First-principles data

HfSi (hafnium silicide) in Pnma, silicon vacancy (V<sub>Si</sub>); DFT (PBEsol) (remark: the same calculation in r2SCAN missed its lab check on diffusion in compounds); effective formation energy at 300 °C and exact stoichiometry 2.34 eV
Al adatom on Al/Sc-terminated C15 Al2Sc(110), ideal bulk truncation, energetically most favorable termination; r2SCAN meta-GGA (remark: not checked against measurements; uses lower magnetic states in which it wasn't relaxed; this ideal face wouldn't be stable in equilibrium); E<sub>f</sub>^eff at 300 °C (relative to stoichiometric bulk) -0.10 eV
single yttrium atom adsorbed on the Si/Y-terminated (001) face of YSi in the CrB structure, ideal truncation of the bulk crystal; DFT (PBEsol) (remark: not checked against measurements; this ideal face wouldn't be stable in equilibrium); E<sub>f</sub>^eff at 300 °C (relative to stoichiometric bulk) 1.54 eV
the Ti vacancy on Al/Ti-terminated D022 Al3Ti(112), ideal cut; DFT (PBEsol) (remark: not checked against measurements; uses lower magnetic states in which it wasn't relaxed; this ideal face wouldn't be stable in equilibrium); E<sub>f</sub>^eff at 300 °C (relative to stoichiometric bulk) 0.05 eV
vacancy left by removing one Ru atom from the Ru/Si-terminated (110) surface of CsCl-type RuSi, ideal truncation of the bulk crystal; r2SCAN meta-GGA (remark: not checked against measurements); E<sub>f</sub>^eff at 300 °C (relative to stoichiometric bulk) 0.19 eV
adsorbed copper atom on the Al/Cu-terminated (001) facet of CuAl in the C2/m structure, cut: ideal, termination: lowest energy, cell angle β: 125°; DFT (PBEsol) (remark: not checked against measurements); E<sub>f</sub>^eff at 300 °C (relative to stoichiometric bulk) 0.88 eV
the Rh adatom on Si-terminated MnP-type RhSi(011), ideal cut, lowest-energy termination; RPBE (remark: not checked against measurements); E<sub>f</sub>^eff at 300 °C (relative to stoichiometric bulk) 1.28 eV
Al adatom on Al-terminated θ-CuAl2(110), lowest-energy displacement pattern found for the top atoms in the termination's own unit cell; r2SCAN meta-GGA (remark: not checked against measurements); E<sub>f</sub>^eff at 300 °C (relative to stoichiometric bulk) 0.43 eV
Si adatom on the Lu-terminated (010) surface of CrB-type LuSi, ideal bulk truncation, energetically most favorable termination; DFT (PBEsol) (remark: not checked against measurements; this ideal face wouldn't be stable in equilibrium); E<sub>f</sub>^eff at 300 °C (relative to stoichiometric bulk) -0.30 eV
NiSi (nickel silicide) in Pnma, Ni_Si–V_Si defect complex; RPBE (remark: the same calculation in r2SCAN missed its lab check on diffusion in compounds; its lowest form is Ni vacancy plus 2 × Ni on Si's site); effective formation energy at 300 °C and exact stoichiometry 2.91 eV
scandium adatom on the aluminum/scandium-terminated (111) face of L1_2-ordered Al<sub>3</sub>Sc, ideal truncation of the bulk crystal; DFT (PBEsol) (remark: not checked against measurements); E<sub>f</sub>^eff at 300 °C (relative to stoichiometric bulk) 1.64 eV
intermetallic Al<sub>2</sub>La in Fd-3m, lanthanum interstitial (La<sub>i</sub>); DFT (PBEsol) (remark: not checked against measurements; its lowest form is La on Al's site plus Al interstitial); effective formation energy at 300 °C and exact stoichiometry 4.24 eV; association energy (energy released on pairing) for La on Al's site and Al interstitial 0.98 eV
Ni2Al3 in P-3m1, Al on Ni's site paired with one Ni vacancy; r2SCAN meta-GGA (remark: this method missed its lab check on diffusion in compounds); effective formation energy at 300 °C and exact stoichiometry 1.22 eV
the Zr vacancy on Al/Zr-terminated P6/mmm Zr4Al3(10-11), top atoms shifted to the lowest form found in the cut's own cell; RPBE (remark: not checked against measurements; may include the magnetism of the slab's underside; uses lower magnetic states in which it wasn't relaxed); E<sub>f</sub>^eff at 300 °C (relative to stoichiometric bulk) 0.69 eV
Ti vacancy on the Si/Ti-terminated (110) surface of FeB-type TiSi, ideal truncation of the bulk crystal; DFT (PBEsol) (remark: not checked against measurements; uses lower magnetic states in which it wasn't relaxed; another, rearranged cut of this plane is lower; this ideal face wouldn't be stable in equilibrium); E<sub>f</sub>^eff at 300 °C (relative to stoichiometric bulk) 0.37 eV
intermetallic Mo<sub>3</sub>Al in Pm-3n, molybdenum vacancy (V<sub>Mo</sub>); DFT (PBEsol) (remark: the same calculation in r2SCAN missed its lab check on diffusion in compounds); effective formation energy at 300 °C and exact stoichiometry 3.26 eV